formula & symmetry & theory & remark & alloy formation enthalpy from the Pna21 parent compounds ZnGeN$_{2}$ and CdGeN$_{2}$ [meV per atom] \\
\hline
monoclinic ordered Zn$_{0.5}$Cd$_{0.5}$GeN$_{2}$ & Pc, no. 7 & PBEsol0 & doubtful: it includes the strain energy of another functional's geometry & 15.84 \\